DFT results

Within r²SCAN+rVV10, the reaction Si-H + HBr → Si-Br + H2 of one molecule with one Si-H bond in hydrogenated a-SiC containing 42 atom % H (Si$_{40}$C$_{44}$H$_{60}$ supercell) (at one 1.49 Å bond picked for a low transition state, with the attacked Si bonded to 1 H and 3 C, and the leaving H to 1 Si, in the product) (remark: the glass is a bond-switching model) is found to have a distance from the attacked Si to the molecule's Br of 2.26 Å.